Formula & Space group & System & experimental value & Method & Remark & Calculated energy band gap [eV] \\
\hline
LaRhSn2 & Cmcm & - & - & HSE12s & - & 0.0 \\
PtSe2 (platinum(IV) selenide) & R-3m, #166 & - & PtSe2 (1T, P-3m1): band gap = 0.62 eV (film, bilayer, scanning tunneling spectroscopy) & v2-sregTM & doubtful: the gap is so narrow that the bands may be crossed or inverted & 0.1 \\
In2Al5GaSb2As6 & Fmm2, #42 & - & - & HSE06 & - & 1.4 \\
Al2SSe2 & Imm2, #44 & - & - & HISS & - & 3.7 \\
SrPdF6 (11-20) surface & R-3m, #166 & 3.6 Å slab & - & HISS & - & 5.6 \\
Pb3CdSeTe3 & Amm2, #38 & - & - & HISS & - & 0.6 \\
AgSbTe2 (silver antimony ditelluride) & C2/m, #12 & (010) slab, 6.5 Å slab & bulk AgSbTe2 (Fm-3m): band gap = 0.01 eV (very narrow gap, indirect) & GAM & - & 0.0 \\
Sc3Ru2Au (101) surface & P4/mmm, #123 & 12.3 Å slab & - & HISS & - & 0.0 \\
HgZnO2 (10-10) surface & R-3m, #166 & 5.5 Å slab & - & r²SCAN+D3(BJ) & - & 0.2 \\
Rh3Ga & Pm-3m, #221 & - & - & HSE06 & - & 0.0 \\
Hf6AlN (11-20) surface & R-3, #148 & 8.3 Å slab & - & r2SCAN & - & 0.0 \\
LuPb2 (100) surface & I4/mmm, #139 & 11.5 Å slab & - & HISS & - & 0.0 \\